C6H2BrF3 [Pc]; r2SCAN+rVV10 shifted to the HSE06 gap; RI at 589 nm (along b) 1.60; refractive index at 589 nm in a direction 29° from the a axis 1.78; 589 nm refractive index for polarization 37° off the c-axis 1.94
RbNaPoCl6 [P312]; r2SCAN shifted to the HSE06 gap + spin-orbit coupling; refractive index for 589 nm light polarised normal to the c axis 1.97; n_c(589 nm) 1.96
Cs2ZnHfS4 [Fddd]; r2SCAN+rVV10 shifted to the HSE06 gap; real part of the refractive index for E ∥ a at 589 nm 2.15; RI at 589 nm (along b) 2.05; n_c(589 nm) 2.03
Tl5Te2Br [I4/mcm]; r2SCAN+rVV10 shifted to the HSE06 gap; refractive index for 589 nm light polarised normal to the c axis 4.88; n_c(589 nm) 4.85
C4H18Cl6Hg3N2O2S2 [P-1]; r2SCAN+rVV10 shifted to the HSE06 gap; refractive index n at 47° from [010] (λ = 589 nm) 1.85; 589 nm refractive index for polarization 28° off the c-axis 1.92; refractive index at 589 nm nearly normal to the bc plane 1.98
AlB12C2 [Cm]; r2SCAN shifted to the HSE06 gap; refractive index at 589 nm in a direction 16° from the a axis 2.05; RI at 589 nm (along b) 2.71; 589 nm refractive index for polarization 47° off the c-axis 2.76
MnScCl6 [C2]; r2SCAN+U+rVV10 shifted to the HSE06 gap; 589 nm refractive index for polarization 42° off the c-axis 1.95; RI at 589 nm (along b) 2.04; refractive index at 589 nm in a direction 25° from the a axis 2.29
C6H8N4O6S2 [C2/c]; r2SCAN+rVV10 shifted to the HSE06 gap; refractive index at 589 nm in a direction 36° from the a axis 1.57; 589 nm refractive index for polarization 27° off the c-axis 1.84; RI at 589 nm (along b) 1.87
C18H20N4O4 [P1]; r2SCAN+rVV10 shifted to the HSE06 gap; refractive index n at 9° from [010] (λ = 589 nm) 1.65; refractive index at 589 nm nearly normal to the bc plane 1.84; 589 nm refractive index for polarization 11° off the c-axis 2.32
CaFePoO6 [P-31c]; r2SCAN+U shifted to the HSE06 gap; refractive index for 589 nm light polarised normal to the c axis 2.80; n_c(589 nm) 2.20
Rb3MnCl6 [P2_1/c]; r2SCAN+U+rVV10 shifted to the HSE06 gap; RI at 589 nm (along b) 1.69; 589 nm refractive index for polarization 3° off the c-axis 1.76; refractive index at 589 nm nearly normal to the bc plane 1.80
C13H10Cl2N2PdS [P-1]; r2SCAN+rVV10 shifted to the HSE06 gap; refractive index at 589 nm in a direction 23° from the a axis 1.72; refractive index n at 24° from [010] (λ = 589 nm) 2.29; 589 nm refractive index for polarization 39° off the c-axis 3.09